[N12] (010) CHfN₂Nb₃ surface [Imm2], slab thickness = 11.1 Å: near-Fermi-level density of states (DOS, window half-width ≈ 0.2 eV) = 0.480 states/eV per atom
[BEEF-vdW] (112̄0) BaCuIrRh surface [R3m], slab thickness = 8.7 Å (remark: doubtful: it includes the strain energy of another functional's geometry): surface energy = 1.2 J/m^2
[r2SCAN] AsAuTe₄ [C2/m]: near-Fermi-level density of states (DOS, window half-width ≈ 0.2 eV) = 0.478 states/eV per atom
[HSE06] Cs4TlCl5 [I4], (110) surface, 15.1 Å film: calculated lowest direct band-gap energy E_dir = 5.171 eV
[r2SCAN] (010) O₃TiZn surface [Cmc2₁], slab thickness = 6.8 Å: calculated VBM–CBM gap = 2.6 eV; vs measured: bulk O3TiZn (R-3): band gap 3.1 eV
[r2SCAN] InLa₂Pt₃Zn₄ [P4̄m2], neutral lanthanum interstitial, 30-atom host supercell: largest displacement magnitude among host-lattice atoms = 1.400 Å
[CAM-B3LYP] Al₆InN₈Y [Pm], mercury replacing aluminum (site 2 of 6), on 1 of 12 sublattice sites: total spin moment m_s of the cell = 1 μB, highest spin magnetic moment among all atomic sites = 0.396 μB
[PBEsol] Ga₃GeSr₂Zn₄ [C222]: near-Fermi-level density of states (DOS, window half-width ≈ 0.4 eV) = 0.353 states/eV per atom
[HSE06] AgAsO₄Zn [I4̄]: mean atomic volume = 15 A^3/atom
[r2SCAN] L10 IrTa, niobium replacing tantalum, Nb doping level: 6.25%: near-Fermi-level density of states (DOS, window half-width ≈ 0.4 eV) = 0.709 states/eV per atom
[PBEsol] (100) ordered Y₂Si₀.₅Ge₀.₅S surface [I4̄m2], slab thickness = 8.5 Å: calculated VBM–CBM gap = 0.0 eV
[r2SCAN] Pb2O3 [Pnma], (001) surface, 8.8 Å film: surface energy = 0.7 J/m^2
[HSE06] half-Heusler ScNiSb [F-43m]: calculated lowest direct band-gap energy E_dir = 1.559 eV
[PBEsol] (010) Sn₂SrZn surface [P2₁/m], slab thickness = 13.5 Å: surface energy = 0.6 J/m^2
[HSE06] MgCd3Hg3S7 [Cm] (remark: doubtful: it includes the strain energy of another functional's geometry): formation energy = -0.7 eV/atom
[HLE17] BaHOBr [Pnma], (010) surface, 10.8 Å film: calculated VBM–CBM gap = 5.5 eV